SiGe7 in P-43m, -1% isotropic strain within the (110) plane
functional: MACE-MPA-0 (machine-learned potential)
lowest optical phonon at the zone centre (negative if imaginary): 80.04 cm⁻¹